{"compound": "2H-SnS2", "space_group": "P-3m1", "method": "optB88-vdW", "volume [Å³/atom]": 23.5}